A hafnium–oxygen defect pair (Hf(Al)–O(N)) in wurtzite AlN (charge -2, C1 symmetry, atom: the defect's O, with 3 Al and 1 Hf as neighbours) was studied in DFT (r2SCAN), where its on-site force constant along the stiffest axis (all other atoms fixed) equals 26.7 eV/Å², its on-site force constant along the intermediate principal axis (all other atoms fixed) equals 22.9 eV/Å² and its lowest eigenvalue of the single-atom Hessian (all other atoms frozen) equals 8.87 eV/Å².
Within rev-vdW-DF2 on r²SCAN+rVV10 geometries, one HF molecule in non-crystalline As₂Se₃ (remark: not checked against measurements; a learned potential made the glass; in some cells a lower path may be missing, or the gas only turns or shifts at the saddle) is found to have a median permeation barrier over 5 cells (highest point on the lowest-barrier path through the glass, relative to the free gas) of 0.22 eV and a migration barrier from the lowest-energy site to the highest saddle point on the most favorable path through the glass, median across 5 simulation cells of 0.66 eV.
Within r²SCAN on HSE06 geometries, a lanthanum–yttrium defect pair (La(Al)–Y(Al)) in alpha-Al₂O₃ [R3̄c, no. 167] (charge +1, spin 1/2, about C1 symmetry, nucleus: Al with 6 O at 1.79 to 2.01 Å, 1.97 Å from the atom with the most spin) (remark: the isotropic part lacks core polarization) is found to have an isotropic ²⁷Al HFCC of -12.5 MHz and a ²⁷Al anisotropic hyperfine constant b (A∥ = a + 2b) of 0.55 MHz.
Within rev-vdW-DF2, the band of the torsion of OH bonded to Hf (mixed with the Hf-O stretch of OH bonded to Hf; 3 modes per cell) on hydroxylated monoclinic HfO2(-111), with 2.3 terminal OH and 2.3 bridging OH per nm² (1.3 nm² cell) (remark: such values missed their lab check in r2SCAN+rVV10) is found to have an intensity-weighted average harmonic wavenumber of 530 cm-1.
the elementary step Ta(CH₃)₃Cl₂* → Ta(CH₃)₃Cl* + Cl* on Al₃Ta(110) (Al termination) with CH₃ pre-adsorbed at 7.2 per nm² (1.4 nm² cell) was studied in harmonic transition-state theory on r²SCAN+rVV10//rev-vdW-DF2 (remark: the same calculation in rev-vdW-DF2 missed its lab check on clean surfaces' barriers; the layer has a lower arrangement that the search missed; only an estimate, as no saddle converged; may be too fast, as any rise to the separated fragments isn't counted), where its log10(kf/s⁻¹) at 200 °C equals -4.6, its log10(kf/s⁻¹) at 300 °C equals -1.7, its log10(kf/s⁻¹) at 400 °C equals 0.3 and its base-10 logarithm of the reaction probability per incident gas molecule at 300 °C, if not blocked by the layer equals -15.4.
a regular Si-O bond near the interface of SiO2 on relaxed Si0.25Ge0.75(001) (2.1 Å into the amorphous SiO2 from interface 1, total charge 0, reaction: among the atoms of Si-O + H2, a step that breaks Si-O and H-H and forms Si-H and O-H) was studied in hybrid DFT (HSE06) (remark: one path at one site in one model; a more direct path may be much lower; not checked against measurements), where its ΔE‡ (forward) equals 3.03 eV and its ETS − EFS equals 1.22 eV.
Within PBEsol on r²SCAN+rVV10 geometries, perovskite BaTiO3 with 2 Nd for Ba and 2 Al for Ti in 8 formula units (one quasi-random cell, stress-free, space group Cm, pseudocubic axes a ≤ b ≤ c) (remark: this method missed its lab check) is found to have an electronic dielectric constant along a of 5.97, a relative permittivity at optical frequencies for E ∥ b of 5.83 and an electronic (ion-clamped) permittivity along c of 5.83.
*CH₃CH(CH₃)NCHCNCH(CH₃)CH₃ → *CH₃CH(CH₃)NCHCNC(CH₃)CH₃ + *H on the Co/Si-terminated CoSi₂(110) facet was studied in rev-vdW-DF2, where its d(C–H) at the transition state for the bond being cleaved equals 1.75 Å, its abs(ν_imag) at the TS, rigid slab equals 699 cm-1, its net Bader charge on the adsorbate in the activated complex equals -1.87 e and its zero-point vibrational energy correction to the forward reaction barrier equals -0.20 eV.
Within HISS, hydrogen interstitial close to the amorphous La₂O₃/amorphous SiO₂ interface (3.5 Å into the amorphous SiO2 from interface 2, bonded to 1 O at charge +1, bonded to 1 Si at charge -1, Fermi level at the VBM of amorphous La2O3, against H2 molecules) (remark: one site in one model; includes a wider rearrangement of the stack; not checked against measurements) is found to have a defect formation energy in charge state +1 of -3.00 eV.
gaseous Rh(dmae) (name: (2-dimethylaminoethoxo)rhodium) was studied in binary-encounter-Bethe (BEB) theory on G0W0 levels//ωB97X-D3(BJ) (remark: not checked against measurements; a ground state's spin is unsure; spin-contaminated), where its total ionisation cross section σ_ion for 50 eV electrons equals 24.5 Å², its total ionisation cross section σ_ion for 70 eV electrons equals 25.6 Å², its total ionisation cross section σ_ion for 100 eV electrons equals 24.9 Å², its total ionisation cross section σ_ion for 200 eV electrons equals 20.0 Å², its total ionisation cross section σ_ion for 500 eV electrons equals 11.9 Å² and its total ionisation cross section σ_ion for 1000 eV electrons equals 7.22 Å².
Within optB88-vdW//rev-vdW-DF2, the reaction HCOOH* → COOH* + H* on Ir(211) precovered with 1.6 (Cp) per nm² (1.82 nm² cell) (remark: not checked against measurements) is found to have a ΔrE for separately adsorbed species of -1.04 eV.
wurtzite ZnO with Na on 8.33% of the cation sites and Sc on 8.33% of the cation sites (stress-free, one quasi-random Zn40Na4Sc4O48 cell) was studied in r²SCAN+rVV10 (remark: not checked against measurements), where its piezoelectrically stiffened longitudinal sound velocity along the c axis equals 6.00 km s⁻¹.
removal of the CH₃C(O)CHC(CH₂)O ligand from adsorbed Rh(CH₃C(O)CHC(CH₂)O) on Rh(100) to form Rh* + CH₃C(O)CHC(CH₂)O* was studied in r²SCAN+rVV10//rev-vdW-DF2 (remark: this method puts whole depositions too far uphill), where its ΔrE for separately adsorbed species equals -0.01 eV.
Within TASK, interstitial H near the interface of amorphous Al2O3 on β-Ga2O3(-201) (4.7 Å into the amorphous Al2O3 from interface 1, bonded to 1 O at charge +1, bonded to 2 Al at charge -1) (remark: one site in one model; a metastable level in HSE06; the same calculation in HSE06 missed its lab check) is found to have a (0/-1) defect level above EV of β-Ga₂O₃ of 2.96 eV.
Within hybrid DFT (HSE06), near-interface oxygen vacancy in a-Y₂O₃/a-SiO₂ (4.3 Å into the amorphous SiO2 from interface 1, at a site bonded to 2 Si) (remark: one site in one model; not converged with the cell's size; this method missed its lab check) is found to have an effective U for charge state +1 of -2.20 eV.
Within G0W0@ωB97X-D3(BJ)//ωB97X-D3(BJ), gaseous LaF (name: lanthanum monofluoride) (remark: not checked against measurements; spin-contaminated) is found to have an ionisation energy of occupied level 1, counted from the highest, degenerate levels grouped of 5.8 eV, an ionisation energy of occupied level 2, counted from the highest, degenerate levels grouped of 13.8 eV, an ionisation energy of occupied level 3, counted from the highest, degenerate levels grouped of 26.3 eV, an ionisation energy of occupied level 4, counted from the highest, degenerate levels grouped of 26.8 eV and an ionisation energy of occupied level 5, counted from the highest, degenerate levels grouped of 34.9 eV.